Simulation summary

Compound & Symmetry & Theory & Share of sunlight that a flat surface absorbs [%] & Plasmonic quality −ε1/ε2 at 633 nm & Reflectance at 633 nm [%] \\
\hline
tetragonal CsRe2P2 & I4/mmm & r2SCAN+rVV10 & 58 & 0.00 & 38 \\